Calculated properties

Task: estimate the rev-vdW-DF2 result for cubic VFe4Pd (F-43m) (remark: doubtful).
Answer: formation energy per atom -0.07 eV atom⁻¹

Q: What does BEEF-vdW give for orthorhombic ordered HfTa0.5Nb0.5Ge (Immm)?
A: The mean density of states in a window of roughly ±0.2 eV centred on EF is 0.459 states/eV per atom.

Q: What does PET-MAD-S 1.6 (machine-learned potential) give for NbGaN2 (P3m1)?
A: The lowest optical phonon frequency at Γ (imaginary shown as negative) is 128.8 cm^-1.

Q: What does DFT-LDA give for rhombohedral CuSiAsS (R3m) (remark: doubtful: the gap is so narrow that the bands may be inverted)?
A: The electron effective mass is 0.23 m₀.

Q: What does rVV10 give for rhombohedral vanadium disulfide (VS2) (R3m)?
A: The mean density of states in a window of roughly ±0.2 eV centred on EF is 0.491 states/eV per atom, the mean Fermi velocity ⟨vF⟩ is 1.567 10⁵ m/s, the degree of spin polarisation around EF is -63.25 % and the maximum local spin moment is 0.783 Bohr magnetons.

Task: estimate the GGA-PBEsol result for MgSbS2Br (C2/m).
Answer: formation energy per atom -0.96 eV atom⁻¹

Task: estimate the r²SCAN result for monoclinic NaAuGeSe2 (P2/c).
Answer: average nearest-neighbor distance at the 6-coordinate Ge site 3.068 Å

Q: What does DFT-LDA give for monoclinic Ba2CdC3N6 (C2/m) (remark: doubtful: it includes the strain energy of another functional's geometry)?
A: The formation energy per atom is -0.61 eV atom⁻¹.

Task: estimate the HISS result for tetragonal Cu2HgSiS4 (I-42m).
Answer: harmonic average of the effective mass of holes over crystal directions 0.529 m₀

Q: What does WC give for tetragonal ditungsten boride (W2B) (I4/mcm)?
A: The mean density of states in a window of roughly ±0.2 eV centred on EF is 0.579 states/eV per atom.

Task: estimate the PET-OMat-S (machine-learned potential) result for tetragonal RbNaMgSe2 (I-4m2).
Answer: lowest optical phonon frequency at Γ (imaginary shown as negative) 31.06 cm^-1

Q: What does HLE17 give for ZrRuFeSi (F-43m)?
A: The theoretical Eg is 0.23 eV.